{"compound": "tetragonal Al2NiFe", "space_group": "P4/mmm", "method": "r2SCAN meta-GGA", "cell volume per atom [A^3/atom]": 11.6}
{"compound": "rhombohedral Sn3Pb4Te7", "space_group": "R3m", "method": "PET-OMat-S (machine-learned potential)", "cell volume per atom [A^3/atom]": 34.4}